Formula  Space group  System  Functional  Remark  Result
amorphous Ga-Zn-O with Ga:Zn = 1:1  -  Ga atom (with a share of the trapped electrons; neighbours O at 1.83, 1.87 and 1.96 Å; nearest metal Ga at 2.48 Å; 2.41 Å from the defect) at an O vacancy holding one H (charge -1; as H on metal; the missing O was bonded to 2 Ga and 1 Zn; nearest metals Ga at 1.9 Å, Zn at 1.9 Å, Ga at 2.4 Å, Zn at 3.2 Å and Ga at 3.3 Å)  LAK on r²SCAN geometries  such values missed their lab check; a learned potential made the glass; metals trap two of the electrons, and in HSE06 such forms are almost never as stable as charge +1  quadrupole coupling C_Q of ⁷¹Ga -22.8 MHz; field-gradient asymmetry η 0.59
isolated neutral S–Cu atom pair  -  lowest electronic state found, unrestricted calculation  scalar-relativistic r²SCAN  -  net number of unpaired spins (0.5 Å apart) 1; net number of unpaired spins (0.6 Å apart) 1; net number of unpaired spins (0.7 Å apart) 1; net number of unpaired spins (0.8 Å apart) 1; net number of unpaired spins (0.9 Å apart) 1; net number of unpaired spins (1 Å apart) 1
amorphous InGaZnO_x (In/Ga/Zn molar ratio 10/1/1)  -  random atom, defect-free  r²SCAN ΔSCF  not checked against measurements; a learned potential made the glass  core-level Ga 2p binding-energy shift (relative to its element's mean in the defect-free film, mean over 8 sites) 0.10 eV; core-level Ga 2p binding-energy shift (relative to its element's mean in the defect-free film, lowest of 8 sites) -0.08 eV; core-level Ga 2p binding-energy shift (relative to its element's mean in the defect-free film, highest of 8 sites) 0.45 eV; scatter (1σ) of the core-level Ga 2p binding-energy shift (over 8 sites) 0.19 eV; core-level Ga 2p binding-energy shift (relative to its element's mean in the defect-free film, mean over the 4 sites where it's bonded to 4 O) 0.19 eV; core-level Ga 2p binding-energy shift (relative to its element's mean in the defect-free film, mean over the 4 sites where it's bonded to 5 O) 0.01 eV
decomposition of adsorbed SiCl2OC(CH3)(CHC(CH3)(O)) to adsorbed SiClOC(CH3)(CHC(CH3)(O)) and adsorbed Cl on the Ru/Si-terminated (110) face of RuSi in the CsCl structure  -  -  RPBE//rev-vdW-DF2  not checked against measurements  reaction energy (each species adsorbed separately) 0.65 eV
amorphous InGaZnO_x (In/Ga/Zn molar ratio 1/1/2)  -  In atom (neighbours O at 2.13, 2.16, 2.18, 2.18 and 2.23 Å; nearest metal Zn at 2.92 Å; 2.5 Å from the defect) at an O vacancy (charge +1; the missing O was bonded to 2 In and 2 Zn; nearest metals In at 2.0 Å, Zn at 2.0 Å, In at 2.5 Å, Zn at 2.6 Å and Zn at 3.5 Å)  LAK on r²SCAN geometries  a learned potential made the glass; this form is never the stable one in HSE06  net s spin on the atom (in its PAW sphere) -0.001 electrons; net p spin on the atom (in its PAW sphere) -0.001 electrons; net d spin on the atom (in its PAW sphere) 0.001 electrons
*CH3NH → *CH3N + *H on the Al/Co-terminated CoAl(110) facet  -  -  r²SCAN+rVV10//rev-vdW-DF2  the same calculation in rev-vdW-DF2 missed its lab check; the slab's lower magnetic state isn't used  activation barrier from the adsorbed reactant 0.45 eV
an N dangling bond (backed by two Si) near the interface of SiO2 on Si3N4 (model 2)  -  5.1 Å into the amorphous Si3N4 from interface 1  hybrid DFT (HSE06)  one site in one model  net spin moment (charge state +1) 0.00 μB; length of the N atom's shortest bond, to N (charge state +1) 1.55 Å; intrinsic atomic orbital (IAO) charge of the N atom (charge state +1) -0.76 e
amorphous In-Ga-O with In:Ga = 1:1  -  O atom (neighbours Ga at 1.89 Å (which has 5 O), Ga at 1.92 Å (4 O), In at 2.26 Å (6 O), In at 2.26 Å (5 O)), quenched, defect-free, sample ID 4, 1 eV broadening applied, energy calibrant: measured ZnO peak  r²SCAN with a full core hole  not checked against measurements; a learned potential made the glass  peak cross-section of the O K-edge absorption (1st of 3 peaks) 0.80 Mb; peak cross-section of the O K-edge absorption (2nd of 3 peaks) 1.01 Mb; peak cross-section of the O K-edge absorption (3rd of 3 peaks) 0.93 Mb
amorphous InGaZnO4 of low density (5.24 g/cm³)  -  O atom (neighbours Ga at 1.87 Å (which has 4 O), In at 2.06 Å (4 O), Zn at 2.14 Å (4 O); 2.46 Å from the defect) at an O vacancy (charge +2; the missing O was bonded to 2 Ga and 1 Zn; nearest metals Zn at 1.7 Å, Ga at 2.6 Å, Ga at 2.8 Å, Ga at 3.6 Å and Ga at 3.7 Å)  r²SCAN with a full core hole  such values missed their lab check; a learned potential made the glass; includes a lasting rearrangement of the glass  shift of the onset of the O K-edge absorption (relative to the same atom without the defect) -0.01 eV; shift of the centroid of the O K-edge absorption (relative to the same atom without the defect) -0.55 eV
antipolar orthorhombic (Pbca) HfO2 with Al on 6.25% of the cation sites and compensating vacancies on 1.56% of the O sites  -  clamped to the polar phase's (111) plane at -3% biaxial strain, in its own lowest orientation, one quasi-random Hf30Al2O63 cell  DFT (LDA)  not checked against measurements  theoretical band gap (counting any defect levels) 3.51 eV
isolated neutral Ar–Ni atom pair  -  lowest-energy state found, zero impact parameter, as a function of c.m. collision energy  scalar-relativistic CCSD(T)  not checked against measurements  distance of closest approach (at 1 eV) 2.022 Å; distance of closest approach (at 10 eV) 1.405 Å; distance of closest approach (at 30 eV) 1.168 Å; distance of closest approach (at 100 eV) 0.900 Å; distance of closest approach (at 300 eV) 0.693 Å; distance of closest approach (at 1000 eV) 0.4946 Å
aqueous reaction HF + [BF3(OH)]⁻ → [BF4]⁻ + H2O  -  pure water as a continuum only, non-dissociated solutes at 1 mol/L  DLPNO-CCSD(T)/CBS//B3LYP-D4 plus ωB97M-V/SMD solvation  ωB97M-V favors borates' fluorination far too much, to judge by measurements; the continuum hydrates HF too weakly  Gibbs energy of reaction at 25 °C -50.0 kJ/mol
rhodium monovacancy on the mixed aluminum–rhodium termination of CsCl-type RhAl(110)  -  non-reconstructed surface  RPBE + transition-state theory with r²SCAN vibrations  the same calculation in r2SCAN missed its lab check on pure metals' adatoms  log10 of the defect's own diffusion coefficient in cm²/s at 300 °C (along [001]) -18.7; log10 of the surface mass-transport diffusivity δD in cm³/s at 100 °C (along [001], stoichiometric crystal) -48.6; log10 of the surface mass-transport diffusivity δD in cm³/s at 300 °C (along [001], stoichiometric crystal) -35.1; log10 of the surface mass-transport diffusivity δD in cm³/s at 400 °C (along [001], stoichiometric crystal) -31.4
wurtzite AlN with Y on 16.7% of the cation sites  -  (0001) film at +1% biaxial strain, one quasi-random Al40Y8N48 cell, lowest unconstrained path found for polarization reversal in 48 formula units  DFT (LDA)  not checked against measurements  switching barrier 62.8 meV per formula unit
C6H6-covered Mo(110)  -  1.75 nm² of surface per periodic cell  rev-vdW-DF2  at best metastable in rev-vdW-DF2; a forced packing, past saturation  work function (3.4 per nm²) 3.41 eV; mean Bader charge per adsorbate (3.4 per nm²) -0.95 e
yttrium nickel silicide YNi2Si2  I4/mmm  -  TASK  not checked against measurements  ballistic conductance per area (across the (001) plane) 0.778 ×10¹⁵ S/m²; ballistic conductance per area (across the (100) plane) 0.673 ×10¹⁵ S/m²; ballistic conductance per area (across the (110) plane) 0.641 ×10¹⁵ S/m²; ballistic conductance per area (across the (101) plane) 0.713 ×10¹⁵ S/m²; ballistic conductance per area (across the (111) plane) 0.666 ×10¹⁵ S/m²; ballistic conductance per area (mean over all planes) 0.721 ×10¹⁵ S/m²